Computed values

According to r2SCAN on r2SCAN+rVV10 geometries, an F atom (bonded to C; F-C 1.34 Å; one of 6 alike) of intact adsorbed octafluorocyclobutane on AlN(10-10) (clean surface) (at a coverage of 1.08/nm²) (remark: less sure, as electrons probably drifted into a level that the hole pulls down) has a QTAIM charge of F in the presence of the core hole, including the hole's charge of 0.08 e and a ΔN_Bader of the adsorbate (core-hole state minus ground state, overestimates charge transfer) of 0.19. At the DFT (r2SCAN) level, Si-site Al next to O-site F in zircon (ZrSiO4) (charge 0, atom: F with 1 Al at 1.76 Å and 2 Zr at 2.21 to 2.44 Å, part of the defect) shows a ground-state q_Bader(F) of -0.85 e. According to r2SCAN on r2SCAN+rVV10 geometries, an F atom (bonded to Si; 1.6 Å above the adsorbate-free surface's top heavy atom) of intact adsorbed SiF4 on Si(100)-(2×1):H,NH2 with one of each on every dimer and all NH2 along the same edge of the row (at a coverage of 0.85/nm²) has a ground-state partial charge on F from Bader analysis of -0.84 e, a QTAIM charge of F in the presence of the core hole, including the hole's charge of -0.01 e and a ΔN_Bader of the adsorbate (core-hole state minus ground state, overestimates charge transfer) of 0.10. According to DFT (r2SCAN), Ga-site Zn next to an interstitial F atom in wurtzite GaN (P63mc, #186) (charge 0, atom: F with 1 N at 1.53 Å and 1 Zn at 1.94 Å, part of the defect) has a ground-state q_Bader(F) of -0.52 e.